the N_2O≡Si• dangling bond with added Br, near the Si4O5N2/Si(001) interface (4.1 Å from interface 1 on the amorphous Si4O5N2 side) was studied in hybrid DFT (HSE06) (remark: one site in one model; the site was built around H, so may be tight; a lower structure may be missing; not checked against measurements), where its Eb(Br) at constant q = 0 (vs. free Br atom, Eb > 0 means bound) equals 1.31 eV, its binding energy relative to an isolated Br atom with the Fermi level at the Si valence band maximum (positive = bound) equals 1.31 eV, its binding energy Eb with respect to a free Br atom (EF at Si mid-gap, Eb > 0 if bound) equals 1.31 eV and its energy gained on binding a free bromine atom when the Fermi level lies at the conduction band minimum of silicon equals 1.31 eV.